tetragonal Ga4GeSb2Se (I-42m, no. 121), holes in the valence band; r2SCAN with spin–orbit coupling (remark: The undoped crystal's own electrons and holes change the coefficient by 10 μV/K or more up to 10¹⁹ per cm³ at 600 K and up to 10¹⁹ at 900 K, and the second set's often at heavier doping and lower temperature too. Those values, of which some even have their sign reversed, hang on the gap, and on giving electrons and holes the same relaxation time. r2SCAN usually makes a gap too narrow. HSE06 gives these bands a gap of 0.58 eV); maximum S²σ/τ at 300 K 6.7 ×10¹⁰ W/(m K² s); maximum S²σ/τ at 600 K 24 ×10¹⁰ W/(m K² s); maximum S²σ/τ at 900 K 48 ×10¹⁰ W/(m K² s)
tetragonal Ag2BaGe2 (I4/mmm, no. 139); DFT-r2SCAN; root-mean-square Fermi velocity 0.82 ×10⁶ m/s; ħω_ln 11 meV; ħω̄_2 14 meV; λ⟨(ħω)²⟩ 76 meV²; phonon energy at which the cumulative electron-phonon coupling λ(ω) reaches half its total 12 meV; energy of the highest-frequency phonon mode 25 meV
La4Co3MnO12 (P-1); r2SCAN+U (remark: without LO-TO splitting); top zone-centre optical mode 627 cm⁻¹
trigonal ordered ZnSe0.8S0.2 (P3m1, no. 156), holes in the valence band; r2SCAN with spin–orbit coupling; thermoelectric power (TEP) at 600 K with doping of 1e+18 per cubic centimetre 532 μV/K; thermoelectric power (TEP) at 600 K with doping of 1e+19 per cubic centimetre 339 μV/K; thermoelectric power (TEP) at 600 K with doping of 1e+20 per cubic centimetre 185 μV/K; thermoelectric power (TEP) at 600 K with doping of 1e+21 per cubic centimetre 79 μV/K
Ba3NiSb2O9 (P63/mmc), at 300 K; r2SCAN+U; lattice thermal conductivity 2.5 W m⁻¹ K⁻¹; kL (no isotope scattering) 2.5 W m⁻¹ K⁻¹; κL at 100 nm grain size 2.1 W m⁻¹ K⁻¹; lattice component of thermal diffusivity 1.0 mm²/s; constant-volume heat capacity 2.37 MJ/(m³ K); mode-heat-capacity-weighted average anharmonic linewidth as a percentage of frequency 3.0
tetragonal RuSbO4 (I41md, no. 109), at 600 K; DFT-r2SCAN; phonon frequency at 50% of cumulative κ_lat (grain size 100 nm) 120 cm⁻¹; phonon frequency at 90% of cumulative κ_lat (grain size 100 nm) 259 cm⁻¹
chalcophanite (ZnMn3O7·3H2O); r2SCAN+U+rVV10 and HSE06; ωLO,max 3590 cm⁻¹
hexagonal indium monosulfide (InS) (P63/mmc, no. 194), at 300 K; r2SCAN+rVV10; lattice thermal conductivity along the a axis 14 W m⁻¹ K⁻¹; lattice thermal conductivity along the b axis 14 W m⁻¹ K⁻¹; lattice thermal conductivity along [001] 2.1 W m⁻¹ K⁻¹
rhombohedral InGeTe3 (R-3, no. 148); r2SCAN and r2SCAN+rVV10; ωLO,max 240 cm⁻¹
trigonal CdLaNaF6 (P3, no. 143); DFT-r2SCAN; V/N 13 Å3/atom
tetragonal InGeNbO6 (P42nm, no. 102); DFT-r2SCAN; mean longitudinal optical phonon energy 83 meV
CuP2TeO8 (P21/m); r2SCAN and HSE06 (remark: has imaginary modes); high-frequency relative permittivity 3.32; refractive index (RI) 1.82; birefringence Δn 0.198; reflectivity below the band gap 0.085; high-frequency polarizability α∞ 15.8 Å³ per formula unit; ωLO,max 1264 cm⁻¹